Simulation summary

According to r²SCAN, a (114)-oriented surface of AgCuHgSnTe4 (I-4, #82) has an E_surf of 0.34 J/m2.

According to r²SCAN, a (103)-oriented surface of chalcopyrite ZnSnAs2 has an E_surf of 0.76 J/m2.

According to r²SCAN, a (100)-oriented surface of tetragonal GeO2 has an E_surf of 1.19 J/m2.

At the GGA-PBEsol level, a (10-14)-oriented surface of Pd3Ge4 (R-3m, #166) shows an E_surf of 0.94 J/m2.

According to r2SCAN+rVV10, a (100)-oriented surface of KCOF3 (P21/c, #14) has an E_surf of 0.26 J/m2.

According to r²SCAN, the (11-23) surface of Ca4ZnSe5 (R3m) has an E_surf of 0.46 J/m2.

At the r²SCAN level, the (114) surface of FeAl3Si2 (I4cm) (no spin) shows an E_surf of 1.41 J/m2.

According to r²SCAN, a (11-1)-oriented surface of Ca2HoTaO6 (P21/c, #14) has an E_surf of 1.32 J/m2.

According to r²SCAN, the (10-10) surface of Pb2ZrTiO6 (R3) has an E_surf of 1.02 J/m2.

At the r²SCAN level, the (211) surface of AuInSe2 (I-42d) (remark: perhaps lowered by a distortion) shows an E_surf of 0.20 J/m2.

At the r²SCAN level, a (310)-oriented surface of CuNi2O4 (Fd-3m, #227) shows an E_surf of 1.34 J/m2.

At the r²SCAN level, a (100)-oriented surface of CuCdAlTe3 (C2221, #20) shows an E_surf of 0.42 J/m2.

At the r²SCAN level, a (110)-oriented surface of LiNi2Si (Fm-3m, #225) (NSP calculation) shows an E_surf of 1.41 J/m2.

According to r²SCAN, the (101) surface of Ba8Zr3Sb4O24 (I4/mmm) has an E_surf of 1.14 J/m2.

According to r²SCAN, a (11-3)-oriented surface of La2Rh2Sn (C2/c, #15) has an E_surf of 0.97 J/m2.

At the r²SCAN level, the (010) surface of Ti3Zn2Al2 (Cmmm) shows an E_surf of 1.75 J/m2.

At the r²SCAN level, a (001)-oriented surface of SrNdGaO4 (I4mm, #107) (remark: may be polar) shows an E_surf of 1.19 J/m2.

According to r²SCAN, the (102) surface of Cd2GeSiP4 (I-4) has an E_surf of 0.79 J/m2.

At the r²SCAN level, a (10-11)-oriented surface of K2Sr2Si2O7 (P-31m, #162) shows an E_surf of 0.76 J/m2.

At the r²SCAN level, a (11-20)-oriented surface of Sr2Rh12Bi7 (P-6, #174) shows an E_surf of 1.01 J/m2.

According to r²SCAN, a (100)-oriented surface of Mn3Fe20B6 (Fm-3m, #225) has an E_surf of 2.61 J/m2.

At the r²SCAN level, a (111)-oriented surface of SrNb8O14 (Pbam, #55) (remark: may be polar) shows an E_surf of 1.51 J/m2.

According to r2SCAN+rVV10, a (11-20)-oriented surface of YSb3Te6 (R3m, #160) has an E_surf of 0.60 J/m2.

According to r2SCAN+rVV10, a (20-1)-oriented surface of Sc2OI3 (C2/m, #12) has an E_surf of 0.13 J/m2.